Calculated properties

harmonic transition-state theory on rev-vdW-DF2 predicts that the reaction Rh(MeCp)(chd)* → Rh(cyclo[CH2CHCHCHCHCH])(MeCp)* + H* on Rh(211) precovered with 7.9 NH per nm² (1.78 nm² cell, chd: 1,3-cyclohexadiene) (remark: this method missed its lab check on clean surfaces' barriers; the barrier may be too low, as DFT didn't follow the whole path; may be too fast, as any rise to the separated fragments isn't counted) has a log10 of the rate constant of the forward reaction in s⁻¹ at 200 °C of -8.0, a log10 of the rate constant of the forward reaction in s⁻¹ at 300 °C of -4.8, a log10 of the rate constant of the forward reaction in s⁻¹ at 400 °C of -2.6 and a log10 γ (reaction probability per gas-phase collision with the surface, no blocking by the layer, 300 °C) of -14.1.

harmonic transition-state theory on r²SCAN+rVV10//rev-vdW-DF2 gives the Ir(100) surface reaction Ir(cyclo[CH2CH2CHCHCH2CHCHCH])(MeCp)* → Ir(MeCp)* + cyclo[CH2CH2CHCHCH2CHCHCH]* (remark: the same calculation in rev-vdW-DF2 missed its lab check on barriers; an adsorbate's ring lies on the surface, and has nearly left its metal; close to its periodic image, so may depend on the cell's size; DFT didn't follow the whole path) a log10 of the rate constant of the forward reaction in s⁻¹ at 200 °C of 0.2, a log10 of the rate constant of the forward reaction in s⁻¹ at 300 °C of 2.4 and a log10 of the rate constant of the forward reaction in s⁻¹ at 400 °C of 3.9.

harmonic transition-state theory on RPBE//rev-vdW-DF2 predicts that the loss of one O atom from adsorbed MoO2I2 to the Mo(110) surface, leaving MoOI2* and O*, at an oxygen precoverage of 10.7 atoms per nm² (1.12 nm² surface supercell) (remark: the layer rearranges into a higher form than its reference, and a lower one may exist; it may split as it lands; the layer has a lower arrangement that the search missed; the barrier may be far too high, as the path may not begin at the reactant's lowest pose) has a log10 of the rate constant of the forward reaction in s⁻¹ at 200 °C of 7.4, a log10 of the rate constant of the forward reaction in s⁻¹ at 300 °C of 8.3 and a log10 of the rate constant of the forward reaction in s⁻¹ at 400 °C of 8.9.

harmonic transition-state theory on rev-vdW-DF2 predicts that the loss of one O atom from adsorbed CFO to the Ru(0001) surface, leaving CF* and O*, at an oxygen precoverage of 9.8 atoms per nm² (1.02 nm² surface supercell) (remark: this method missed its lab check on clean surfaces' barriers; the barrier may be too high, as the path starts above the reactants' lowest state; the layer rearranges into a higher form than its reference, and a lower one may exist) has a log10 of the rate constant of the forward reaction in s⁻¹ at 200 °C of -4.3, a log10 of the rate constant of the forward reaction in s⁻¹ at 300 °C of -1.3, a log10 of the rate constant of the forward reaction in s⁻¹ at 400 °C of 0.8 and a log10 kb (s⁻¹ per site, unit coverages) at 300 °C of -0.7.

harmonic transition-state theory on r²SCAN+rVV10//rev-vdW-DF2 gives the surface reaction SiH2Cl2* → SiH2Cl* + Cl* on CoSi (100), Co/Si-terminated, carrying 1.9 EtCp per nm² beforehand (1.56 nm² surface supercell) (remark: the same calculation in rev-vdW-DF2 missed its lab check on clean surfaces' barriers; it may split as it lands; the barrier may be too high, as the path starts above the reactants' lowest state; the slab's lower magnetic state isn't used) a log10 of the rate constant of the forward reaction in s⁻¹ at 200 °C of 5.0, a log10 of the rate constant of the forward reaction in s⁻¹ at 300 °C of 6.3 and a log10 of the rate constant of the forward reaction in s⁻¹ at 400 °C of 7.3.

harmonic transition-state theory on r²SCAN+rVV10//rev-vdW-DF2 predicts that CH2NH2(ads) → CH2NH(ads) + H(ads) on RuAl(110) with mixed Al/Ru termination (remark: the same calculation in rev-vdW-DF2 missed its lab check on barriers; the slab's lower magnetic state isn't used) has a log10 of the rate constant of the forward reaction in s⁻¹ at 200 °C of 4.9, a log10 of the rate constant of the forward reaction in s⁻¹ at 300 °C of 6.5, a log10 of the rate constant of the forward reaction in s⁻¹ at 400 °C of 7.5 and a log10 kb (s⁻¹ per site, unit coverages) at 300 °C of -0.2.

harmonic transition-state theory on RPBE//rev-vdW-DF2 predicts that HfH(NH2)Cl(ads) → Hf(NH2)Cl(ads) + H(ads) on HfN(100) with mixed Hf/N termination has a log10 of the rate constant of the forward reaction in s⁻¹ at 200 °C of 6.1, a log10 of the rate constant of the forward reaction in s⁻¹ at 300 °C of 7.4, a log10 of the rate constant of the forward reaction in s⁻¹ at 400 °C of 8.3 and a log10 kb (s⁻¹ per site, unit coverages) at 300 °C of 9.1.